protonolysis reaction ZrCl4(g) + PH3(g) → Zr(PH2)Cl3(g) + HCl(g) by ωB97X-D3(BJ) => Zr-P bond length in the first product (bond formed by the reaction) 2.53 Å, Mayer bond order of the first product's new zirconium–phosphorus bond 1.11, Hirshfeld atomic charge of zirconium in product 1 0.58 e, H-Cl distance (new bond, second product) 1.28 Å, Mayer bond order of the new H-Cl bond in the second product 0.99